Formula	Case	Method	Remark	Result
Cl-covered Si(110)	neutral In atom on Si's site, 1.25 nm² cell	r²SCAN+rVV10	includes the strain of a crowded layer	mean In–host bond length ⟨d⟩ at a site in the outermost atomic layer 2.62 angstrom; average indium–host bond length (indium in the second atomic layer) 2.55 angstrom; average In–host bond length for In in the third atomic layer 2.54 angstrom; mean length of the In atom's bonds to the host (in the fourth atomic layer) 2.54 Å; d$_{avg}$ of the In–host bonds with In in atomic layer 6 2.53 angstrom; mean length of the In atom's bonds to the host (in the top atomic layer, without that site's Cl) 2.50 Å
GaAs (001) (clean, c(4x4) alpha phase)	neutral In atom on Ga's site, in-plane supercell area 1.28 nm²	r²SCAN+rVV10	-	mean In–host bond length ⟨d⟩ at a site in the outermost atomic layer 2.59 angstrom; average In–host bond length for In in the third atomic layer 2.62 angstrom; mean length of the In atom's bonds to the host (in the fifth atomic layer) 2.59 Å; mean length of the In atom's bonds to the host (in the seventh atomic layer) 2.59 Å; mean length of the In atom's bonds to the host (in the ninth atomic layer) 2.58 Å
GaN(000$\bar{1}$) surface with hydrogen adatoms	neutral In atom on Ga's site, 75% H coverage of the top-layer atoms, lateral cell area 1.05 nm²	r²SCAN+rVV10	-	average indium–host bond length (indium in the second atomic layer) 2.11 angstrom; mean length of the In atom's bonds to the host (in the fourth atomic layer) 2.11 Å; d$_{avg}$ of the In–host bonds with In in atomic layer 6 2.10 angstrom